{"formula": "amorphous In-Ga-Zn oxide (In:Ga:Zn = 1:4:1)", "case": "14 non-hydroxyl O atoms (those within 4 Å of the defect) at interstitial H (charge +1; as a hydroxyl; nearest metals Ga at 2.3 Å, Zn at 2.4 Å, Zn at 2.4 Å, Ga at 2.7 Å and Ga at 3.0 Å)", "xc": "r2SCAN", "remark": "not checked against measurements; a learned potential made the glass; without the cell's charged background, about 0.2 eV higher per unit of positive charge", "mean initial-state chemical shift in O 1s binding energy with respect to the same sites in the defect-free host [eV]": 0.05}
{"formula": "a-InGaZnO (In:Ga:Zn = 2:3:1)", "case": "12 non-hydroxyl O atoms (those within 4 Å of the defect) at interstitial H (charge +1; as a hydroxyl; nearest metals Ga at 2.5 Å, In at 2.6 Å, Ga at 2.7 Å, In at 2.9 Å and Ga at 2.9 Å)", "xc": "r2SCAN", "remark": "not checked against measurements; a learned potential made the glass; without the cell's charged background, about 0.2 eV higher per unit of positive charge", "mean initial-state chemical shift in O 1s binding energy with respect to the same sites in the defect-free host [eV]": 0.05}
{"formula": "a-InGaZnO (In:Ga:Zn = 3:1:2)", "case": "12 non-hydroxyl O atoms (those within 4 Å of the defect) at interstitial H (charge -1; as a hydroxyl; nearest metals Zn at 2.6 Å, In at 2.8 Å, Ga at 2.8 Å, In at 2.8 Å and Zn at 2.9 Å)", "xc": "r2SCAN", "remark": "not checked against measurements; a learned potential made the glass; it may ionize in a larger cell; metals trap two of the electrons, and in HSE06 such forms are almost never as stable as charge +1; without the cell's charged background, about 0.2 eV higher per unit of positive charge", "mean initial-state chemical shift in O 1s binding energy with respect to the same sites in the defect-free host [eV]": -0.04}
{"formula": "amorphous ternary oxide containing indium and gallium in a mole ratio of 1 to 2", "case": "13 non-hydroxyl O atoms (those within 4 Å of the defect) at interstitial H (charge +1; as a hydroxyl; nearest metals Ga at 2.4 Å, Ga at 2.5 Å, In at 2.5 Å, Ga at 2.6 Å and In at 2.8 Å)", "xc": "r2SCAN", "remark": "not checked against measurements; a learned potential made the glass; without the cell's charged background, about 0.2 eV higher per unit of positive charge", "mean initial-state chemical shift in O 1s binding energy with respect to the same sites in the defect-free host [eV]": 0.17}
{"formula": "amorphous ternary oxide containing indium and gallium in a mole ratio of 3 to 1", "case": "10 O atoms (those within 4 Å of the defect) at interstitial H (charge -1; as H on metal; nearest metals In at 2.0 Å, In at 2.1 Å, In at 2.1 Å, In at 2.4 Å and In at 4.0 Å)", "xc": "r2SCAN", "remark": "not checked against measurements; a learned potential made the glass; usually not the lowest form at this charge; without the cell's charged background, about 0.2 eV higher per unit of positive charge", "mean initial-state chemical shift in O 1s binding energy with respect to the same sites in the defect-free host [eV]": -0.16}
{"formula": "a-InGaZnO (In:Ga:Zn = 3:2:1)", "case": "11 O atoms (those within 4 Å of the defect) at an O vacancy holding one H (charge -1; as H on metal; the missing O was bonded to 2 In and 1 Ga; nearest metals Ga at 1.9 Å, In at 2.3 Å, In at 2.3 Å, In at 3.3 Å and In at 3.5 Å)", "xc": "r2SCAN", "remark": "not checked against measurements; a learned potential made the glass; it may ionize in a larger cell; metals trap two of the electrons, and in HSE06 such forms are almost never as stable as charge +1; without the cell's charged background, about 0.2 eV higher per unit of positive charge", "mean initial-state chemical shift in O 1s binding energy with respect to the same sites in the defect-free host [eV]": 0.02}
{"formula": "amorphous In2O3", "case": "10 non-hydroxyl O atoms (those within 4 Å of the defect) at interstitial H (charge -1; as a hydroxyl; nearest metals In at 2.6 Å, In at 2.7 Å, In at 2.7 Å, In at 2.8 Å and In at 2.9 Å)", "xc": "r2SCAN", "remark": "not checked against measurements; a learned potential made the glass; it may ionize in a larger cell; metals trap two of the electrons, and in HSE06 such forms are almost never as stable as charge +1; includes a lasting rearrangement of the glass; without the cell's charged background, about 0.2 eV higher per unit of positive charge", "mean initial-state chemical shift in O 1s binding energy with respect to the same sites in the defect-free host [eV]": -0.15}